Task: estimate the r²SCAN+rVV10 result for the reaction SiMe2(C2H4CF3)(NMe2) → C7H15F3NSi* + H* (by C-H scission, on the surface's metal atoms; SiMe2(C2H4CF3)(NMe2) = (dimethylamino)dimethyl(3,3,3-trifluoropropyl)silane) on bare TiN(100) surface (1.16 nm² cell).
Answer: transition-state Bader charge of the reacting Ti atom 1.84 e, transition-state Bader charge of the reacting C atom -1.10 e and transition-state Bader charge of the reacting H atom -0.20 e

Task: estimate the transition-state theory on rev-vdW-DF2//r²SCAN+rVV10 result for the reaction Hf(MeCp)2Me2 → C14H19Hf* + H* (by C-H scission; Hf(MeCp)2Me2 = dimethylbis(methylcyclopentadienyl)hafnium) at a full inhibitor layer of butanethiol (bound by BuSH → C4H9S* + ½ H2; 5.7 per nm²), less one molecule per cell, on bare Ru(0001) surface (1.57 nm² cell, gas at 10 Pa) (remark: not checked against measurements; assumes that the H is carried off; with estimated vibrations).
Answer: common logarithm of the net per-site reaction rate in s⁻¹ at 150 °C, competition from other reactions ignored -18.8, common logarithm of the net per-site reaction rate in s⁻¹ at 250 °C, competition from other reactions ignored -15.9 and common logarithm of the net per-site reaction rate in s⁻¹ at 350 °C, competition from other reactions ignored -13.8

Task: estimate the transition-state theory on optB88-vdW//r²SCAN+rVV10 result for the reaction [C2H3O2]* + MoO2Cl2 → Cl* + [C2H3O2]MoO2Cl* at a full inhibitor layer of acetic acid (bound by AcOH + OH* → C2H3O2* + H2O; 4.1 per nm²) on a-MoO₃ with 4.1 OH/nm² (Mo native oxide model) (1.46 nm² cell, gas at 10 Pa) (remark: not checked against measurements; a structure isn't fully relaxed; from a constrained structure, not a true saddle; one patch of a glass that a learned potential made; the reference layer relaxed to a lower form; with estimated vibrations).
Answer: Arrhenius activation energy E_a with the adsorbed state as initial state, T = 400 °C 0.93 eV, log10(k/s⁻¹) from the adsorbed state at 400 °C 6.3, base-10 logarithm of the reverse rate coefficient in s⁻¹ at 400 °C 6.2 and log10 of the site-normalised forward rate (s⁻¹) at 400 °C, reverse step neglected -1.9

Task: estimate the transition-state theory on optB88-vdW//r²SCAN+rVV10 result for the reaction Cl* + HfCp(NMe2)3 → NMe2* + Hf(C5H5)Cl(NMe2)2 (HfCp(NMe2)3 = (cyclopentadienyl)tris(dimethylamido)hafnium) on chlorinated m-HfO₂(-111) (2.3 terminal Cl/nm², 6.9 bridging Cl/nm²) (1.31 nm² cell, gas at 10 Pa) (remark: r2SCAN+rVV10 missed its lab check on sticking probabilities; includes the strain of a crowded layer).
Answer: Arrhenius activation energy E_a with the adsorbed state as initial state, T = 250 °C 1.87 eV, log10(k/s⁻¹) from the adsorbed state at 250 °C -7.1, base-10 logarithm of the reverse rate coefficient in s⁻¹ at 250 °C -5.9 and log10 of the reaction probability at 250 °C -18.0

Q: What does optB88-vdW//r²SCAN+rVV10 give for the reaction Hf(MeCp)2Me2 → Hf(MeCp)2Me* + Me* (Hf(MeCp)2Me2 = dimethylbis(methylcyclopentadienyl)hafnium) on bare Mo(110) (1.12 nm² cell) (remark: r2SCAN+rVV10 missed its lab check on barriers; from a constrained structure, not a true saddle)?
A: The energy of the transition state with respect to the separated reactants is -1.21 eV.

Task: estimate the transition-state theory on rev-vdW-DF2//r²SCAN+rVV10 result for the reaction MoO2Cl2 → MoO2Cl* + Cl* at a full inhibitor layer of 3-hexyne (bound by hexyne + H* → C6H11*; 2.8 per nm²) on wurtzite CoO(0001) with 5.7 bridging OH per nm² (a model of cobalt's native oxide) (1.40 nm² cell, gas at 10 Pa) (remark: not checked against measurements; from a constrained structure, not a true saddle; the top may be a constrained point on the way into the layer; this method nearly closes the oxide's gap; with estimated vibrations).
Answer: log10(k/s⁻¹) from the adsorbed state at 400 °C 1.3

Task: estimate the rev-vdW-DF2//r²SCAN+rVV10 result for the reaction MoO2Br2 → MoO2Br* + Br* at a full inhibitor layer of (dimethylamino)trimethylsilane (bound by SiMe3(NMe2) → SiC5H14N* + ½ H2; 2.0 per nm²) on bare W(110) (1.48 nm² cell) (remark: not checked against measurements; a higher saddle may lie on the way).
Answer: energy of the transition state with respect to the separated reactants -3.59 eV, activation barrier from the adsorbed state 0.38 eV and TS energy on the inhibited surface relative to that on the uninhibited surface, each at its best site 1.44 eV

Q: What does r²SCAN+rVV10 give for the reaction C8H18O3P* + H2O → OctPO3H2 + OH* at a full inhibitor layer of octylphosphonic acid (bound by OctPO3H2 + NH2* → PC8H18O3* + NH3; 4.3 per nm²) on a-Si₃N₄ with an areal density of 4.3 per nm² for NH₂ and 4.3 per nm² for NH (1.16 nm² cell) (remark: this method missed its lab check on layers' densities and losses; its edge-sharing tetrahedra may be unusually reactive; one patch of a glass that a learned potential made; the slab has a lower form)?
A: The activation barrier from the adsorbed state is 1.28 eV, the energy of the transition state with respect to the separated reactants is 1.02 eV, the E(adsorbed products) − E(separated reactants) is 0.03 eV, the energy of the separated products relative to the separated reactants is 1.98 eV and the reaction energy for desorption of the gaseous product is 1.94 eV.